Calculated properties

Q: What does GGA-PBEsol give for neutral antisite scandium on the bismuth sublattice (ScBi) in Sc$_{3}$P$_{2}$Bi [P6$_{3}$/mmc, #194] (36-atom cell, chemical potentials of the pure elements)?
A: The ΔE$_{f}$ is 1.96 eV.

Q: What does HSE give for a neutral Si-on-Sn antisite in Si2GeSn [P-3m1] (32-atom cell, from the pure elements) (remark: doubtful: it includes the strain energy of another functional's geometry)?
A: The ΔE$_{f}$ is -0.15 eV.

Q: What does r²SCAN give for neutral antisite phosphorus on the aluminum sublattice (PAl) (4-fold site) in Al$_{2}$NP [Pmn2$_{1}$, #31] (32-atom cell, chemical potentials of the pure elements)?
A: The ΔE$_{f}$ is 2.23 eV.

Task: estimate the r2SCAN+D4 result for neutral antisite silver on the aluminum sublattice (AgAl) (next to 2 Ag and 10 Cu) in Ag$_{2}$Cu$_{7}$Al$_{3}$ [Imm2, #44] (36-atom cell, chemical potentials of the pure elements) (remark: doubtful: it includes the strain energy of another functional's geometry).
Answer: ΔE$_{f}$ 1.06 eV